1. InAlGaAs3 (Cm): PET-MAD-S 1.6 (machine-learned potential) (remark: without LO-TO splitting) maximum zone-center phonon frequency (no LO-TO splitting) 362 cm^-1
2. VNiSi (F-43m): PET-OMat-S (machine-learned potential) (remark: without LO-TO splitting) maximum zone-center phonon frequency (no LO-TO splitting) 334 cm^-1
3. Al5GaN6 (P31m): PET-MAD-S 1.6 (machine-learned potential) (remark: without LO-TO splitting) maximum zone-center phonon frequency (no LO-TO splitting) 725 cm^-1
4. B2 PtAl (Pm-3m), -1.5% biaxial strain in the (001) plane: PBE (remark: without LO-TO splitting) maximum zone-center phonon frequency (no LO-TO splitting) 216 cm^-1